Computed values

The (110) surface of RuNi4Al5 (P4/mmm) (8.3 Å film) was studied in GAM, where its density of states within about 0.2 eV of the Fermi level equals 0.592 states/eV per atom.
The W_Sn defect in IrSn (P-3m1) (1 in 18) was studied in HSE06, where its density of states within about 0.4 eV of the Fermi level equals 0.325 states/eV per atom.
Within HSE06, Hf substituting for Nb in Ca2LaNbO6 (Pc) (1 in 4) (remark: doubtful: the cell isn't fully relaxed) is found to have a calculated widest gap near the Fermi level of 3.763 eV, a calculated gap between filled and empty levels of 1.488 eV, a net spin moment of the cell of 1 μB and a largest spin moment on one atom of 0.745 μB.
The (11-20) surface of CaNbO3 (R3c) (11.1 Å film) was studied in r²SCAN, where its density of states within about 0.2 eV of the Fermi level equals 0.331 states/eV per atom.
Within BEEF-vdW, the neutral Va_V defect (7-fold site) in trivanadium heptoxide (Pmmn) (40-atom cell, V-rich) (remark: doubtful: it includes the strain energy of another functional's geometry) is found to have a defect formation energy of 8.93 eV.
The Bi_As defect (next to 6 Zr) in HfZr3Sb2As2 (P3m1) (1 in 8) was studied in r²SCAN, where its lattice constant a equals 3.966 Å, its lattice constant c equals 13.31 Å, its mean distance from the doped site to its 6 nearest neighbours equals 2.892 Å and its change in volume per atom equals 2.006 %.
The (010) surface of MgCdHgTe3 (Cm) (6.9 Å film) was studied in SCAN+rVV10, where its ionization potential equals 5.47 eV.
Within vdW-DF3-opt2, Sc4BBrCl4 (C2/m) is found to have a density of states within about 0.2 eV of the Fermi level of 0.451 states/eV per atom.
Within HSE06, CaGa2Sn(100) (Pnma) (10.7 Å film) (remark: doubtful) is found to have a density of states within about 0.2 eV of the Fermi level of 0.269 states/eV per atom.
Within PET-OMat-S (machine-learned potential), a neutral C interstitial in RuRhPt6 (P4/mmm) (32-atom cell, from the pure elements) is found to have a defect formation energy of 1.23 eV.
Within SCAN+rVV10, BaSr2Sc2O6(101) (I4/mmm) (4.0 Å film) is found to have an ionization potential of 4.76 eV.
Within r2SCAN+rVV10, a neutral Cu interstitial in TaSn3S8 (P2/m) (24-atom cell) is found to have a density of states within about 0.4 eV of the Fermi level of 0.200 states/eV per atom.
Within PBEsol0, RbInSbH (R3m) is found to have a calculated band gap of 1.93 eV.
Within PET-OMat-S (machine-learned potential), the neutral v_Cr defect in YMnCrSi2 (I-4m2) (25-atom cell, from the pure elements) is found to have a defect formation energy of 1.41 eV.
Within r2SCAN+D3(BJ), a neutral O interstitial in Hf5SSe9 (P3m1) (45-atom cell) is found to have a largest shift of a host atom of 2.586 Å.
Ta substituting for Zr in ZrNbO4F (P2221) (1 in 4) was studied in r²SCAN, where its substitution energy equals 3.60 eV.